DFT results

K3BAs2 in C2/c, monoclinic; r²SCAN; harmonic mean of the directional hole effective masses: 0.995 m_e
Ga2TeSe4 in C2/m, monoclinic; SCAN; harmonic mean of the directional hole effective masses: 0.527 m_e